Computed values

formula & space group & system & method & remark & result \\
\hline
hydroxylated monoclinic HfO2(-111), with 2.3 terminal OH and 2.3 bridging OH per nm² & - & band of the bend of OH bonded to Hf (one mode per cell) at the reacting site before the step O-H* + Si(nPr)Cl3 → O-Si(nPr)Cl2* + HCl, 1.3 nm² cell & rev-vdW-DF2 & not checked against measurements & infrared intensity I$_⊥$ (per cell, field perpendicular to the surface plane) 21 km/mol \\
ZrO$_2$ (polar orthorhombic, No. 29) doped with Si and Ti on 3.12% and 3.12% of the cation sites respectively & - & unstressed, one Zr$_{30}$SiTiO$_{64}$ special quasi-random structure, single-domain, long axis labelled 1, positive 3 along the polarization relative to the fluorite parent phase & r2SCAN+rVV10 & not checked against measurements; the polar phase is strongly distorted & elastic constant C$_{44}$ 68 GPa; elastic constant C$_{55}$ 45 GPa; elastic constant C$_{66}$ 70 GPa \\
Zn replacing Si near the interface of an amorphous SiO$_2$ layer on amorphous InGaZnO$_4$ & - & at a depth of 2.1 Å in amorphous SiO$_2$ from interface 2, 4-fold coordinated by O & r²SCAN & one site in one model; shallow levels aren't counted; includes a wider rearrangement of the stack & stable charge state at the VBM of amorphous InGaZnO$_4$ 0.00 e; stable defect charge for the Fermi level at the bottom of the conduction band of amorphous InGaZnO$_4$ -2 e \\
the reaction CCHCHCHC* → CHCHCHC* + C* on Rh(100) & - & - & rev-vdW-DF2 & not checked against measurements & ΔE$_{rxn}$ (species adsorbed separately) -0.36 eV \\
beta-Ga$_2$O$_3$ & C2/m & aluminum–beryllium defect pair (Al$_\text{Ga}$–Be$_\text{Ga}$), charge +1, spin 1, on the Ga site with 4 O at a mean 1.84 Å and the Ga site with 6 O at a mean 2.00 Å, about C1 symmetry, nucleus: O with 1 Be at 1.73 Å and 2 Ga at 1.93 to 2.13 Å, 2.67 Å from the atom with the most spin & HSE & - & l = 1 component of the spin population in the atom's PAW sphere 0.618 electrons \\
W3 cluster adsorbed on graphene & - & lowest-energy 2D structure, lying flat & r2SCAN+rVV10 & - & d$_{min}$(W-W) in the cluster 2.31 Å; minimum distance to surface C atoms 2.20 Å; cluster net charge from Bader analysis 1.23 e; μ$_{spin}$(cluster), Hirshfeld 1.2 Bohr magnetons; adhesion energy of the cluster to the support, without cluster relaxation energy (positive = attractive) 1.99 eV \\
single Zr adatom at a B-type step on Zr(0001) & - & - & r2SCAN+rVV10 & the slab's magnetism may be an artefact & step attachment energy at the ascending step edge, relative to the terrace (negative if bound to the step) -1.167 eV \\
clean TiN(100) surface & - & ordered monolayer of the carboxylic acid C8H8O2 (R-COOH → RCOO* + ½ H2, R = benzyl), packing density 3.74 molecules/nm², 1 per supercell & optB88-vdW on rev-vdW-DF2 geometries & not checked against measurements; noisy by about 0.05 eV & work function of the surface without the monolayer 3.20 eV \\
trigonal NTa$_2$ & P-31m & argon interstitial defect (Ar$_\text{i}$), additional low-energy Ar_i geometry, neighbours Ta ×6 and N ×8, nearest pristine-lattice Ta site at 2.16 Å & RPBE on rescaled r2SCAN geometries & not checked against measurements; the lowest interstitial has a host atom off its site, which may take a high barrier to reach & relative energy above the r2SCAN lowest-energy site, where Ar has 6 Ta and 6 N nearest neighbors and host Ta atoms are relaxed off their lattice sites, no ZPE 0.22 eV \\
gas-phase oxidative addition Ir(EtCp)(CO) + H2O → IrH(EtCp)(OH)(CO) & - & - & PW6B95-D3(BJ)//ωB97X-D3(BJ) & the same calculation in ωB97M-V missed its lab check on activation energies; strong spin-orbit coupling is left out & activation enthalpy at 298 K relative to the separated reactants on the triplet surface 117.9 kJ/mol \\
reaction Al(C2H5)(EtCp)* → Al(C2H5)* + (EtCp)* on Al/Ru-terminated RuAl(110) & - & - & harmonic transition-state theory on RPBE//rev-vdW-DF2 & - & log10(k$_{rev}$/s⁻¹) at 300 °C, per site at unit coverages 6.1 \\
gas-phase ligand exchange Ti(N(CH3)2)3Cp + SiH2Cl2 → Ti(N(CH3)2)2CpCl + SiH2ClN(CH3)2 & - & - & transition-state theory with Eckart tunneling on PW6B95-D3(BJ)//ωB97X-D3(BJ) & not checked against measurements & base-10 logarithm of the limiting high-pressure rate constant k$_∞$ in cm³ molecule⁻¹ s⁻¹ at 100 °C -20.0; base-10 logarithm of the limiting high-pressure rate constant k$_∞$ in cm³ molecule⁻¹ s⁻¹ at 200 °C -19.5; base-10 logarithm of the limiting high-pressure rate constant k$_∞$ in cm³ molecule⁻¹ s⁻¹ at 300 °C -19.2; base-10 logarithm of the limiting high-pressure rate constant k$_∞$ in cm³ molecule⁻¹ s⁻¹ at 400 °C -18.9 \\
clean GaAs(110) & - & Cl atom (bonded to Cl) of intact adsorbed Cl2, adsorbed at an areal density of 0.74/nm² & r2SCAN ΔSCF on r2SCAN+rVV10 geometries & not checked against measurements; at best metastable, as a reacted form is lower & initial-state component of the Cl 2p3/2 binding-energy shift with respect to Cl bonded to one other Cl in the free Cl$_2$ molecule -2.15 eV \\
Al vacancy near the interface of SiO$_2$ on polar Al$_{0.25}$Ga$_{0.75}$N surfaces & - & depth 5.9 Å into Al$_{0.25}$Ga$_{0.75}$N from interface 1 (metal-face Al$_{0.25}$Ga$_{0.75}$N(0001)/SiO$_2$ interface), bonded to 4 N & HSE & one site in one model; a metastable level; the defect moves or rebonds away from this site; not converged with the cell's size; an unsure charge correction; this method missed its lab check; includes rebonding & vertical transition level relative to the valence band maximum of Al$_{0.25}$Ga$_{0.75}$N, q = +3 → +2 2.31 eV; E$_{relax}$ after vertical transition (+3 → +2) 1.18 eV; vertical transition level relative to the valence band maximum of Al$_{0.25}$Ga$_{0.75}$N, q = +2 → +3 0.05 eV; E$_{relax}$ after vertical transition (+2 → +3) 1.07 eV; offset ΔQ of the potential energy minima in the configuration coordinate diagram, +3/+2 4.1 amu^½ Å \\
bare Ta(110) substrate & - & ordered monolayer of the alkyne C8H6 (R-C≡CH → RCC* + ½ H2, R = phenyl) & r2SCAN+rVV10 on rev-vdW-DF2 geometries & not checked against measurements; a small difference, which magnifies errors & ΔE per added molecule (3.72 → 4.35 molecules/nm², ΔE < 0 favorable) -4.4 eV; ΔE per added molecule (4.35 → 5.21 molecules/nm², ΔE < 0 favorable) -2.2 eV \\
In_P defect close to the pseudomorphic In$_{0.5}$Ga$_{0.5}$As-on-InP(001) interface & - & InP side of interface 1, depth 5.2 Å, 4 In first neighbours & HSE & one site in one model; one charge is only metastable; this method missed its lab check & vertical transition level relative to the valence band maximum of In$_{0.5}$Ga$_{0.5}$As, q = -1 → -2 1.10 eV; E$_{relax}$ after vertical transition (-1 → -2) 0.23 eV; vertical transition level relative to the valence band maximum of In$_{0.5}$Ga$_{0.5}$As, q = -2 → -1 0.66 eV; E$_{relax}$ after vertical transition (-2 → -1) 0.22 eV; offset ΔQ of the potential energy minima in the configuration coordinate diagram, -1/-2 3.1 amu^½ Å \\
NbC & Fm-3m & Cl trapped at a vacancy of Nb, Cl next to 5 Nb and 9 C, host C displaced off the lattice sites & r²SCAN & not checked against measurements; the small cell strains the interstitial, raising its energy & vacancy trapping energy of interstitial chlorine neglecting zero-point energy (positive when trapping is favorable) 5.06 eV; interstitial Cl–vacancy binding energy including zero-point energy (positive = attractive) 5.06 eV \\
loss of one H atom from adsorbed H$_2$O to the Mo(110) surface, leaving OH* and H*, at a CH$_2$CHCHCH$_2$ precoverage of 1.8 per nm² & - & supercell area of 1.12 nm² & harmonic transition-state theory on rev-vdW-DF2 & this method missed its lab check on clean surfaces' barriers; the layer has a lower arrangement that the search missed; any barrier to entering the layer is left out & log₁₀ of the reaction probability per gas-surface collision at 300 °C, without blocking by the layer -0.2 \\
Si dangling bond (backed by three Si) with added F near the interface of SiO2 on Si0.75Ge0.25(001) strained to Si & - & depth in Si$_{0.75}$Ge$_{0.25}$ = 0.8 Å, relative to interface 2 & HSE & one site in one model; the site was built around H, so may be tight; a lower structure may be missing; not checked against measurements & binding energy with respect to atomic F (positive = exothermic binding), q = 0 → 0 5.49 eV; energy released on binding a free F atom when E$_F$ lies at the top of the Si$_{0.75}$Ge$_{0.25}$ valence band 5.49 eV; energy released on binding a free F atom with the Fermi level in the middle of the Si$_{0.75}$Ge$_{0.25}$ band gap 5.49 eV; E$_{bind}$(F) (isolated-atom reference, exothermic positive, E$_F$ = E$_{CBM}$ of Si$_{0.75}$Ge$_{0.25}$) 5.26 eV \\
amorphous In-Ga-O with In:Ga = 2:1 & - & In atom (bonded to 6 O; 3.67 Å from the defect) at interstitial H (charge -1; as H on metal; nearest metals Ga at 1.5 Å, In at 2.5 Å, Ga at 2.6 Å, Ga at 3.1 Å and In at 3.4 Å) & HSE06 on r2SCAN geometries & such values missed their lab check, which had only other elements; a learned potential made the glass; usually not the lowest form at this charge; includes a lasting rearrangement of the glass & ¹¹⁵In NMR quadrupolar coupling parameter C_Q 134 MHz \\
diamond-cubic Ge & Fd-3m & substitutional yttrium (Y$_\text{Ge}$), q = -1, Y displaced from the lattice site after relaxation & PBEsol (partly with r2SCAN force constants) + T-matrix & not checked against measurements; from a small supercell, whose images affect the defect strongly; the host's gap nearly or wholly closes in this functional; rough, as an atom is too loosely held to be harmonic; rough, as it relaxed to another structure than r2SCAN's; that move may be an artifact of one k-point; rough, as its distortion may be an artifact of one k-point & lowest frequency of resonant phonon scattering, identified from phase shifts, sharp or broad 0.86 THz \\
a-In–Ga–Zn–O with cation ratio In:Ga:Zn = 2:3:1 & - & O atom (bonded to 1 In, 1 Ga and 1 Zn at 1.84 to 2.04 Å), non-defective cell, melt-quench realization 7 & r2SCAN with semicore states & such values missed their lab check; a learned potential made the glass & ¹⁷O NMR quadrupolar coupling parameter C_Q 4.55 MHz \\
Si0.5Ge0.5(100), with OH on each dimer's Si and H on its Ge, on alternate sides of the row & - & C atom (in C2H5; bonded to 2 H and C, and to Si of the surface) of reacted ZnEt2 (split into C2H5Zn (on Ge and O) and C2H5 (on Si)), coverage 0.82 per nm² & r2SCAN ΔSCF on r2SCAN+rVV10 geometries & not checked against measurements; one random arrangement of the alloy; other products may be lower & C 1s binding energy shift referenced to C bonded to 2 H, C and Zn in gaseous diethylzinc -1.03 eV; initial-state contribution to the C 1s core-level shift relative to C bonded to 2 H, C and Zn in gas-phase ZnEt2 0.68 eV; final-state (screening) part of the C 1s shift (relative to C bonded to 2 H, C and Zn in gaseous ZnEt2) -1.71 eV \\
adsorbate-free Pt(111) & - & surface Pt atom (bonded to 11 Pt, and to Al of the adsorbate; 2.2 Å below the adsorbate-free surface's top heavy atom; one of 3 alike) beside the adsorbed product of the step AlMe2* → AlMe* + Me* (earlier: AlMe3 monomer dissociates at its bond to Me), adsorbed at an areal density of 0.94/nm² & RPBE ΔSCF on r2SCAN+rVV10 geometries & its lab check passed, but had no case like this; one Me had left the Al atom beforehand, which the equation doesn't show; the program warned about the relaxation's electronic state; the product may have lower forms & Pt 4f7/2 core-level binding energy relative to E$_F$ (calibrated against one experimental peak) 71.11 eV; Pt 4f7/2 binding energy shift relative to the substrate peak 0.05 eV \\